First-principles data

## IrNiSi4 (R-3m, rhombohedral), Ge_Si (4-fold site), 1/16 substitution
OFR2 results
mean density of states in a window of roughly ±0.4 eV centred on EF: 0.250 states/eV per atom

## Pd4Ag3Cu (C2/m), Hg substituting for Ag (next to 4 Ag and 8 Pd), 1 in 12
r2SCAN results
unit cell dimension a: 5.622 Å
lattice constant b: 5.622 Å
unit cell dimension c: 8.303 Å
mean distance between the dopant and its 12 nearest neighbours: 2.845 Å
change in cell volume per atom: 0.657 %

## Sc3BiS6 (P21/m, monoclinic)
HSE06 results
calculated smallest direct gap: 2.433 eV

## Pd13Tl9 (P-3m1), neutral Pd vacancy (site 4 of 4), 44-atom cell
HSEsol results
mean density of states in a window of roughly ±0.4 eV centred on EF: 0.289 states/eV per atom

## Pt2Cu5Ge (Pbam, orthorhombic), Pd_Pt, 1/8 substitution
PBEsol results
mean density of states in a window of roughly ±0.4 eV centred on EF: 0.327 states/eV per atom

## B2NP (Pmc21, orthorhombic), (110)-oriented surface, film 7.5 angstroms in thickness
PBEsol+D3(BJ) results
calculated smallest direct gap: 1.532 eV

## SrPtAuIn (R3m, rhombohedral)
r2SCAN results
mean density of states in a window of roughly ±0.4 eV centred on EF: 0.384 states/eV per atom

## HfPd (Cmcm, orthorhombic), Pt_Pd, 1/12 substitution
BEEF-vdW results
remark: doubtful: it includes the strain energy of another functional's geometry
substitution energy E_sub: -1.00 eV

## thortveitite-type YDS
r2SCANh results
calculated bandgap energy: 6.31 eV

## plutonium triiodide (Cmcm, orthorhombic)
rVV10+U results
net spin moment: 1.25 μB per atom

## ordered AuBr0.5I0.5, S_I in a sheet, 1/9 substitution
r2SCAN results
unit cell dimension a: 5.989 Å
lattice constant b: 6.127 Å
separation of the outermost nuclei along the surface normal: 4.367 Å
mean distance between the dopant and its 2 nearest neighbours: 2.248 Å
change in the in-plane area per atom: 0.072 %

## Cu2PS4 (I-42m, tetragonal)
MACE-MPA-0 (machine-learned potential) results
Voigt–Reuss–Hill shear modulus: 18.19 GPa
isotropic Young's modulus in the Voigt–Reuss–Hill (VRH) scheme: 47.02 GPa
single-crystal elastic constant C11: 53.31 GPa
single-crystal elastic constant C12: 21.33 GPa
single-crystal elastic constant C13: 34.95 GPa
single-crystal elastic constant C33: 57.02 GPa